Simulation summary

With LDA, we obtain for a neutral Zr vacancy (next to 2 Ge and 4 Si) in Zr3GeSi (C2/m) (30-atom cell) a density of states within about 0.4 eV of the Fermi energy of 0.737 states/eV per atom.

Calculations on CaRh2GeP (I4mm) with GGA-PBEsol yield a density of states within about 0.4 eV of the Fermi energy of 0.491 states/eV per atom.

Calculations on the neutral Pd vacancy in Sc4Pd2Al (R-3m) (28-atom supercell) with WC yield a density of states within about 0.4 eV of the Fermi energy of 0.978 states/eV per atom.

With HISS, we obtain for a neutral Se-on-Pt antisite (site 4 of 4) in Pt4SSe5Te2 (P1) (24-atom supercell) a density of states within about 0.4 eV of the Fermi energy of 0.137 states/eV per atom.

With r²SCAN, we obtain for a neutral Co-on-Pt antisite in Co4PtNi (P6/mmm) (36-atom cell) a density of states within about 0.4 eV of the Fermi energy of 0.741 states/eV per atom, a spin polarization near the Fermi level of -67.98 %, a net μ_spin per cell of 55.87 Bohr magnetons and a largest on-site spin moment of 2.103 Bohr magnetons.

With HISS, we obtain for ScCo2C (P6222) a density of states within about 0.4 eV of the Fermi energy of 0.399 states/eV per atom.

Calculations on ScPdCuSn (F-43m) with HISS yield a density of states within about 0.4 eV of the Fermi energy of 0.216 states/eV per atom.

Calculations on a neutral Ga-on-La antisite in La2YGaN (P4/mmm) (30-atom supercell) with GGA-PBEsol yield a density of states within about 0.4 eV of the Fermi energy of 0.617 states/eV per atom.

Calculations on Hf6BGe2 (P31m) with optB86b-vdW yield a density of states within about 0.4 eV of the Fermi energy of 0.695 states/eV per atom.

Calculations on elemental chromium (Im-3m) with optB86b-vdW yield a density of states within about 0.4 eV of the Fermi energy of 0.803 states/eV per atom.

Calculations on Cu3Al2GaTe6 (P31m) with r²SCAN yield a density of states within about 0.4 eV of the Fermi energy of 0.194 states/eV per atom, a G_Hill of 21.68 GPa, an E_Hill of 57.03 GPa, a mixing energy relative to CuGaTe2 and CuAlTe2 in the P3m1 structure of -0.714 meV atom⁻¹, a Hill-averaged Poisson ratio of 0.315 and a speed of sound (longitudinal, polycrystalline) of 3.854 km s⁻¹.

Calculations on TiRu2Ni2Al3 (Amm2) with HSE (remark: doubtful: the k-mesh, or the interpolation on it, may be too coarse) yield a density of states within about 0.4 eV of the Fermi energy of 0.302 states/eV per atom.